Calculated properties

When S substituting for Si at the (101) twin boundary in C54 TiSi2 (one solute atom per 0.80 nm², with a the shortest axis and c the longest) is calculated with DFT-r2SCAN (remark: not checked against measurements), the lowest segregation energy, referenced to a substitutional site in bulk TiSi₂ (negative values favour segregation) is 0.17 eV.